Formula, Space group, Method, Calculated band gap volume deformation potential [eV], Pressure coefficient of the energy gap (dE_g/dp) [meV per GPa], Calculated volume deformation potential of the minimum direct band gap [eV]
YZnAsTe, P3m1, r²SCAN+rVV10, 3.11, -49.7, -1.75